formula & space group & functional & rigidity modulus [GPa] & Young's modulus [GPa] \\
\hline
K5 Se3 & I4/m & r²SCAN+rVV10 & 13 & 33 \\
Cs1 Mn1 P1 & P4/nmm & r²SCAN+rVV10 & 21 & 50 \\
Co4IrPt & P4/mmm & r2SCAN & 70 & 189 \\
Ag2 Ge1 Hg1 Se3 Te1 & Cm & r²SCAN+rVV10 & 13 & 34 \\